{"formula": "Bi3ScS6", "sg": "R-3", "xc": "HSE06", "theoretical energy band gap [eV]": 2.35}
{"formula": "ordered Ba0.5Sr1.5ScGaO5", "sg": "P21", "xc": "DD-RSH-CAM with spin-orbit coupling", "theoretical energy band gap [eV]": 5.99}
{"formula": "Zn4Sb3Te", "sg": "I-42m", "xc": "r²SCAN+rVV10", "theoretical energy band gap [eV]": 0.00}
{"formula": "ThSi3O8", "sg": "C2/m", "xc": "r2SCAN", "theoretical energy band gap [eV]": 4.61}